Calculated properties

sapphire (alumina), aluminum vacancy defect (VAl), charge +1, spin 1, about C1 symmetry, nucleus: Al with 6 O at 1.84 to 2.01 Å, 1.87 Å from the atom with the most spin, mean of 2 alike
functional: HSE
remark: the state is in doubt; the isotropic part lacks core polarization
smallest-magnitude principal value of the ²⁷Al hyperfine tensor: -8.52 MHz
intermediate-magnitude principal component of A(²⁷Al): -10.3 MHz
largest-magnitude principal value of the ²⁷Al hyperfine tensor: -10.7 MHz

wurtzite AlN [P63mc], Si on Al's site, charge 0, spin 1/2, about Cs symmetry, nucleus: Al with 4 N at 1.88 to 1.90 Å, 3.15 Å from the atom with the most spin
functional: HSE
remark: this charge is never the stable one; the isotropic part lacks core polarization
smallest-magnitude principal value of the ²⁷Al hyperfine tensor: 67.1 MHz
intermediate-magnitude principal component of A(²⁷Al): 67.3 MHz
largest-magnitude principal value of the ²⁷Al hyperfine tensor: 74.8 MHz